4H-SiC, substitutional Mo on the Si site (Mo<sub>Si</sub>), 4H polytype, charge -1, spin 3/2, on the quasi-cubic site of Si, about Cs symmetry, nucleus: Si with 4 C at 1.85 to 1.91 Å, 3.06 Å from the atom with the most spin, mean of 3 alike by r²SCAN on HSE06 geometries (remark: the isotropic part lacks core polarization) -> isotropic ²⁹Si hyperfine coupling a -18.5 MHz, axial ²⁹Si hyperfine coupling b (A∥ = a + 2b) -0.91 MHz